compound; space group; theory; result
La2Cu7Al; P-4m2, #115; r2SCAN; "interband imaginary permittivity ε″ at 0.5 eV 128; interband imaginary permittivity ε″ at 0.75 eV 57; interband imaginary permittivity ε″ at 1 eV 41; interband imaginary permittivity ε″ at 1.25 eV 32; interband imaginary permittivity ε″ at 1.5 eV 20; interband imaginary permittivity ε″ at 2 eV 13"
ZnGaAlSe4; I-4, #82; r2SCAN; "E above hull 2 meV/atom; cohesive energy (E_coh) 3.45 eV atom⁻¹; mass density 4.69 g cm⁻³"